Computed values

PBEsol+D3(BJ) predicts that a (110) film of MgAuIn (about 9 Å thick, with Hg for the outermost Au) has an average DOS within approximately ±0.2 eV of the Fermi level of 0.471 states/eV per atom.
optB86b-vdW predicts that Bi at the Sb position (BiSb) (site 2 of 2) in tetragonal ordered Cs$_{0.5}$Na$_{0.5}$MgSb in P4mm (1/8 substitution) has a theoretical largest energy gap near the Fermi level of 0.725 eV and a theoretical E$_{gap}$ (HOMO-LUMO) of 0.725 eV.
GGA-PBEsol predicts that monoclinic Ti$_4$Co$_3$IrGe$_4$ in Pm has a ΔH$_f$ of -0.70 eV/atom.
r²SCAN gives Te at the vanadium position (Te$_{\mathrm{V}}$) in alpha-vanadium pentoxide in Pmmn (1/8 substitution) a mean dopant–neighbour distance over the 5 closest atoms of 1.893 Å.